First-principles data

(11-20)-oriented Ta3AsP2 surface (P-6m2, hexagonal), 8.3 Å film
functional: hybrid DFT (HSE06)
WF: 4.27 eV